Calculated properties

| formula | system | theory | remark | result |
|---|---|---|---|---|
| M-phase (P21/c) Hf0.5Zr0.5O2 (010) film with 6 layers of metal ions and vacuum on both sides | Hf/Zr alternating plane by plane, εxx = εyy = -1.5%, unpassivated | r2SCAN+rVV10 | not checked against measurements | surface energy γ (mean of both faces, relative to the equally strained crystal) 1.68 J m⁻²; relative energy (unstrained monoclinic P21/c bulk taken as zero) 463.2 meV per cation; E_bulk(parent crystal, same strain) − E_bulk(monoclinic P21/c, unstrained) 12.1 meV per cation; size of the vacuum-level shift from one face to the other 0.03 eV |
| unsupported (101) nanosheet comprising 8 cationic layers of orthorhombic Pca21-HfO2 | polar axis along c, 3 H2O adsorbed on each surface and 1 H⁺ transferred from the positive to the negative surface per 36 Å² cell | r2SCAN+rVV10 | not checked against measurements | surface energy γ (mean of both faces, relative to the crystal and free H2O at 0 K) -0.08 J m⁻²; formation energy relative to monoclinic P21/c bulk and gas-phase H2O at 0 K 22.6 meV per cation; energy of the parent bulk crystal relative to the bulk monoclinic (P21/c) phase 44.8 meV per cation; H2O adsorption energy per cell relative to the bare film (negative = favorable) -11.120 eV |
| M-phase (P21/c) ZrO2 (-101) film with 5 layers of metal ions and vacuum on both sides | bare surfaces | r2SCAN on r2SCAN+rVV10 geometries | not checked against measurements | surface energy γ (mean of both faces) 1.46 J m⁻²; excess energy over the monoclinic bulk crystal (space group P21/c) 643.8 meV per cation; size of the vacuum-level shift from one face to the other 0.00 eV |